According to DFT (r2SCAN), TiTcBe4 [F-43m] has a Ti 3d partial density of states at the Fermi level per eV per Ti atom of 0.68 and a Tc 4d partial density of states at the Fermi level per eV per Tc atom of 1.56.